DFT results

Q: What does r2SCAN + SOC give for CsNa2LiCl4 in No. 63?
A: The spin-orbit-induced spin splitting in the valence band is 0.00 meV, the spin-splitting coefficient αVB is 0.00 eV Å, the conduction band spin-splitting energy is 0.00 meV and the spin-splitting parameter α of the conduction band is 0.00 eV Å.

Task: estimate the r2SCAN + SOC result for C8H10N4Se2 in No. 15.
Answer: spin-orbit-induced spin splitting in the valence band 0.00 meV, spin-splitting coefficient αVB 0.00 eV Å, conduction band spin-splitting energy 0.00 meV and spin-splitting parameter α of the conduction band 0.00 eV Å

Task: estimate the r2SCAN + SOC result for Cs2PbCd2S4 in No. 12.
Answer: spin-orbit-induced spin splitting in the valence band 0.00 meV, spin-splitting coefficient αVB 0.00 eV Å, conduction band spin-splitting energy 0.00 meV and spin-splitting parameter α of the conduction band 0.00 eV Å

Q: What does r2SCAN + SOC give for Ca3TeO6 in No. 146?
A: The spin-orbit-induced spin splitting in the valence band is 0.00 meV and the conduction band spin-splitting energy is 0.00 meV.

Q: What does r2SCAN + SOC give for RaPt2S4 in P21/m?
A: The spin-orbit-induced spin splitting in the valence band is 0.00 meV, the spin-splitting coefficient αVB is 0.00 eV Å, the conduction band spin-splitting energy is 0.00 meV and the spin-splitting parameter α of the conduction band is 0.00 eV Å.

Q: What does r2SCAN + SOC give for SrMgF4 in No. 14?
A: The spin-orbit-induced spin splitting in the valence band is 0.00 meV, the spin-splitting coefficient αVB is 0.00 eV Å, the conduction band spin-splitting energy is 0.00 meV and the spin-splitting parameter α of the conduction band is 0.00 eV Å.

Q: What does r2SCAN + SOC give for Cs2B4O5(OH)4·H2O in No. 2?
A: The spin-orbit-induced spin splitting in the valence band is 0.00 meV, the spin-splitting coefficient αVB is 0.00 eV Å, the conduction band spin-splitting energy is 0.00 meV and the spin-splitting parameter α of the conduction band is 0.00 eV Å.

Q: What does r2SCAN + SOC give for Ba3Ca(CN2)N2 in No. 62?
A: The spin-orbit-induced spin splitting in the valence band is 0.00 meV, the spin-splitting coefficient αVB is 0.00 eV Å, the conduction band spin-splitting energy is 0.00 meV and the spin-splitting parameter α of the conduction band is 0.00 eV Å.

Q: What does r2SCAN + SOC give for C22H30N4O12Zn3 in No. 2?
A: The spin-orbit-induced spin splitting in the valence band is 0.00 meV, the spin-splitting coefficient αVB is 0.00 eV Å, the conduction band spin-splitting energy is 0.00 meV and the spin-splitting parameter α of the conduction band is 0.00 eV Å.

Task: estimate the r2SCAN + SOC result for Ga2TeS2 in No. 9.
Answer: spin-orbit-induced spin splitting in the valence band 65 meV, conduction band spin-splitting energy 30 meV and spin-splitting parameter α of the conduction band 0.75 eV Å

Q: What does r2SCAN + SOC give for CdTcO4I in No. 12?
A: The spin-orbit-induced spin splitting in the valence band is 0.00 meV, the spin-splitting coefficient αVB is 0.00 eV Å, the conduction band spin-splitting energy is 0.00 meV and the spin-splitting parameter α of the conduction band is 0.00 eV Å.

Q: What does r2SCAN + SOC give for K2U2MoO10 in No. 14?
A: The spin-orbit-induced spin splitting in the valence band is 0.00 meV, the spin-splitting coefficient αVB is 0.00 eV Å, the conduction band spin-splitting energy is 0.00 meV and the spin-splitting parameter α of the conduction band is 0.00 eV Å.

Task: estimate the r2SCAN + SOC result for C12H12O4 in No. 12.
Answer: spin-orbit-induced spin splitting in the valence band 0.00 meV, spin-splitting coefficient αVB 0.00 eV Å, conduction band spin-splitting energy 0.00 meV and spin-splitting parameter α of the conduction band 0.00 eV Å

Q: What does r2SCAN + SOC give for C3H8N4O2S in No. 14?
A: The spin-orbit-induced spin splitting in the valence band is 0.00 meV, the spin-splitting coefficient αVB is 0.00 eV Å, the conduction band spin-splitting energy is 0.00 meV and the spin-splitting parameter α of the conduction band is 0.00 eV Å.

Q: What does r2SCAN + SOC give for C30H30O4 in No. 2?
A: The spin-orbit-induced spin splitting in the valence band is 0.00 meV, the spin-splitting coefficient αVB is 0.00 eV Å, the conduction band spin-splitting energy is 0.00 meV and the spin-splitting parameter α of the conduction band is 0.00 eV Å.

Task: estimate the r2SCAN + SOC result for Rb3KTl2H6 in No. 164.
Answer: spin-orbit-induced spin splitting in the valence band 0.00 meV, spin-splitting coefficient αVB 0.00 eV Å, conduction band spin-splitting energy 0.00 meV and spin-splitting parameter α of the conduction band 0.00 eV Å

Q: What does r2SCAN + SOC give for Ba2TiTaS6 in No. 166?
A: The spin-orbit-induced spin splitting in the valence band is 0.00 meV, the spin-splitting coefficient αVB is 0.00 eV Å, the spin-orbit split-off energy of the conduction band is 0.14 eV, the conduction band spin-splitting energy is 0.00 meV and the spin-splitting parameter α of the conduction band is 0.00 eV Å.

Q: What does r2SCAN + SOC give for CaIn2I4 in No. 12?
A: The spin-orbit-induced spin splitting in the valence band is 0.00 meV, the spin-splitting coefficient αVB is 0.00 eV Å, the conduction band spin-splitting energy is 0.00 meV and the spin-splitting parameter α of the conduction band is 0.00 eV Å.

Q: What does r2SCAN + SOC give for CsPBr3 in No. 2?
A: The spin-orbit-induced spin splitting in the valence band is 0.00 meV, the spin-splitting coefficient αVB is 0.00 eV Å, the conduction band spin-splitting energy is 0.00 meV and the spin-splitting parameter α of the conduction band is 0.00 eV Å.

Q: What does r2SCAN + SOC give for FrTa(PO4)2 in No. 12?
A: The spin-orbit-induced spin splitting in the valence band is 0.00 meV, the spin-splitting coefficient αVB is 0.00 eV Å, the conduction band spin-splitting energy is 0.00 meV and the spin-splitting parameter α of the conduction band is 0.00 eV Å.

Task: estimate the r2SCAN + SOC result for K3AgSe2 in R-3c.
Answer: spin-orbit-induced spin splitting in the valence band 0.00 meV, spin-splitting coefficient αVB 0.00 eV Å, conduction band spin-splitting energy 0.00 meV and spin-splitting parameter α of the conduction band 0.00 eV Å

Q: What does r2SCAN + SOC give for Pb3TiO6 in No. 36?
A: The spin-orbit-induced spin splitting in the valence band is 2 meV and the conduction band spin-splitting energy is 0.00 meV.

Q: What does r2SCAN + SOC give for Rb2AgLuI6 in No. 225?
A: The spin-orbit-induced spin splitting in the valence band is 0.00 meV, the spin-splitting coefficient αVB is 0.00 eV Å, the conduction band spin-splitting energy is 0.00 meV and the spin-splitting parameter α of the conduction band is 0.00 eV Å.

Q: What does r2SCAN + SOC give for C5H4O3 in No. 19?
A: The spin-orbit-induced spin splitting in the valence band is 2 meV and the conduction band spin-splitting energy is 0.00 meV.

Q: What does r2SCAN + SOC give for Cd(NH3)2F2 in No. 12?
A: The spin-orbit-induced spin splitting in the valence band is 0.00 meV, the spin-splitting coefficient αVB is 0.00 eV Å, the conduction band spin-splitting energy is 0.00 meV and the spin-splitting parameter α of the conduction band is 0.00 eV Å.

Q: What does r2SCAN + SOC give for C11H15BO3 in No. 2?
A: The spin-orbit-induced spin splitting in the valence band is 0.00 meV, the spin-splitting coefficient αVB is 0.00 eV Å, the conduction band spin-splitting energy is 0.00 meV and the spin-splitting parameter α of the conduction band is 0.00 eV Å.

Q: What does r2SCAN + SOC give for SrHgGa2Cl8 in R-3?
A: The spin-orbit-induced spin splitting in the valence band is 0.00 meV, the spin-splitting coefficient αVB is 0.00 eV Å, the conduction band spin-splitting energy is 0.00 meV and the spin-splitting parameter α of the conduction band is 0.00 eV Å.

Q: What does r2SCAN + SOC give for NaRhF4 in P21/c?
A: The spin-orbit-induced spin splitting in the valence band is 0.00 meV, the spin-splitting coefficient αVB is 0.00 eV Å, the conduction band spin-splitting energy is 0.00 meV and the spin-splitting parameter α of the conduction band is 0.00 eV Å.

Task: estimate the r2SCAN + SOC result for C14H14CdCl2N2O in No. 2.
Answer: spin-orbit-induced spin splitting in the valence band 0.00 meV, spin-splitting coefficient αVB 0.00 eV Å, conduction band spin-splitting energy 0.00 meV and spin-splitting parameter α of the conduction band 0.00 eV Å

Q: What does r2SCAN + SOC give for Tl2ZnSnCl6 in No. 1?
A: The spin-orbit-induced spin splitting in the valence band is 4 meV, the spin-splitting coefficient αVB is 0.14 eV Å and the conduction band spin-splitting energy is 160 meV.

Task: estimate the r2SCAN + SOC result for RbSb(AsO4)2 in No. 147.
Answer: spin-orbit-induced spin splitting in the valence band 0.00 meV, spin-splitting coefficient αVB 0.00 eV Å, conduction band spin-splitting energy 0.00 meV and spin-splitting parameter α of the conduction band 0.00 eV Å

Task: estimate the r2SCAN + SOC result for C7H11NO7 in No. 4.
Answer: spin-orbit-induced spin splitting in the valence band 0.00 meV and conduction band spin-splitting energy 0.00 meV